First-principles data

| compound | symmetry | system | method | result | measured |
|---|---|---|---|---|---|
| Tl3Sb2O4F | Cm | - | vdW-DF-cx | crystal density 7.50 g/cm³; energy above the convex hull of competing phases 38 meV atom⁻¹ | - |
| platinum ruthenium fluoride (PtRuF8) | P-1 | - | r2SCAN meta-GGA | crystal density 5.89 g/cm³; energy above the convex hull of competing phases 51 meV atom⁻¹; atomization energy per atom 3.54 eV/atom | - |
| cobalt beryllium arsenide (Co4Be3As) | Cmmm | - | r2SCAN meta-GGA | crystal density 7.53 g/cm³; atomization energy per atom 4.35 eV/atom; Fermi-level density of states 0.209 per eV per atom | - |
| CoAsO4 | Imma | - | r2SCAN+U | crystal density 5.11 g/cm³; energy above the convex hull of competing phases 112 meV atom⁻¹ | - |
| CaFe2TeF4 | R-3m | - | r2SCAN+U | crystal density 4.87 g/cm³; energy above the convex hull of competing phases 136 meV atom⁻¹ | - |
| Hg5Sb2Te3 | Pmma | no spin | r2SCAN meta-GGA | crystal density 7.71 g/cm³; atomization energy per atom 1.50 eV/atom; Fermi-level density of states 0.03 per eV per atom | - |
| lithium palladium fluoride (Li2PdF6) | P4_2/mnm | - | r2SCAN+rVV10 | crystal density 4.14 g/cm³; energy above the convex hull of competing phases -128 meV atom⁻¹; atomization energy per atom 3.77 eV/atom | density = 4.02 g/cm³ (Na2SnF6 type, X-ray) |
| ZrTa6Se2S | P4/nmm | - | DFT (PBE) | crystal density 11.41 g/cm³; energy above the convex hull of competing phases 41 meV atom⁻¹; atomization energy per atom 6.90 eV/atom; Fermi-level density of states 0.55 per eV per atom | - |
| BaReO4Cl | Pmn2_1 | - | r2SCAN+rVV10 | crystal density 5.54 g/cm³; energy above the convex hull of competing phases -28 meV atom⁻¹; atomization energy per atom 5.70 eV/atom | - |
| Li2PtS3 | C2/m | - | DFT (PBE) | crystal density 5.03 g/cm³; energy above the convex hull of competing phases 62 meV atom⁻¹; atomization energy per atom 3.79 eV/atom | - |
| Li2La2Co15 | R-3m | - | r2SCAN meta-GGA | crystal density 7.66 g/cm³; energy above the convex hull of competing phases 43 meV atom⁻¹; atomization energy per atom 4.28 eV/atom; Fermi-level density of states 0.77 per eV per atom | - |
| potassium cobalt platinum oxide (KCoPt3O8) | R-3m | - | r2SCAN meta-GGA | crystal density 6.70 g/cm³; energy above the convex hull of competing phases -32 meV atom⁻¹; atomization energy per atom 4.43 eV/atom | - |
| manganese iron rhodium chloride (MnFeRhCl6) | P2_12_12 | - | r2SCAN+rVV10 | crystal density 3.81 g/cm³; energy above the convex hull of competing phases 80 meV atom⁻¹; atomization energy per atom 3.59 eV/atom | - |
| cesium gadolinium sulfide (Cs3GdS6) | R32 | - | DFT (PBE) | crystal density 3.04 g/cm³; energy above the convex hull of competing phases 84 meV atom⁻¹; atomization energy per atom 3.51 eV/atom | - |
| strontium iron copper arsenide (SrFeCuAs2) | I-4m2 | - | r2SCAN meta-GGA | crystal density 5.96 g/cm³; energy above the convex hull of competing phases -18 meV atom⁻¹; atomization energy per atom 3.86 eV/atom; Fermi-level density of states 0.10 per eV per atom | - |
| cesium strontium tin iodide (Cs2SrSnI6) | Fm-3m | - | r2SCAN+rVV10 | crystal density 4.14 g/cm³; atomization energy per atom 3.00 eV/atom | - |